DFT results

With r2SCAN+rVV10, we obtain for the reaction HfCpCl3 → Hf(C5H5)Cl2* + Cl* (HfCpCl3 = trichloro(cyclopentadienyl)hafnium) at a full inhibitor layer of bis(dimethylamino)dimethylsilane (bound by SiMe2(NMe2)2 → SiC6H17N2* + ½ H2; 1.9 per nm²), less one molecule per cell, on clean Ru(0001) surface (supercell area of 1.57 nm²) a reacting Hf-Cl distance at the transition state of 2.90 Å, a reacting Hf-Ru distance at the transition state of 2.95 Å and a reacting Cl-Ru distance at the transition state of 2.41 Å. Calculations on the reaction HfCl4 → HfCl3* + Cl* at a full inhibitor layer of (dimethylamino)trimethylsilane (bound by SiMe3(NMe2) → SiC5H14N* + ½ H2; 2.0 per nm²) on clean W(110) surface (supercell area of 1.48 nm²) with r2SCAN+rVV10 (remark: the inhibitors move aside, over an unknown barrier) yield a reacting Hf-Cl distance at the transition state of 2.69 Å and a reacting Cl-W distance at the transition state of 3.00 Å. Calculations on the reaction HfCl4 → HfCl3* + Cl* at a full inhibitor layer of iodoethane (bound by EtI → C2H5* + I*; 2.7 per nm²), less one molecule per cell, on bare Cu(111) (1.48 nm² cell) with r2SCAN+rVV10 yield a reacting Hf-Cl distance at the transition state of 3.48 Å and a reacting Cl-Cu distance at the transition state of 2.44 Å. With r2SCAN+rVV10, we obtain for the reaction HfCl4 → HfCl3* + Cl* at a full inhibitor layer of ethanol (bound by EtOH → C2H5O* + ½ H2; 5.4 per nm²), less one molecule per cell, on bare Co(0001) (1.47 nm² cell) (remark: the inhibitors move aside, over an unknown barrier; the reference layer relaxed to a lower form) a reacting Hf-Cl distance at the transition state of 3.42 Å, a reacting Hf-Co distance at the transition state of 2.82 Å and a reacting Cl-Co distance at the transition state of 2.26 Å.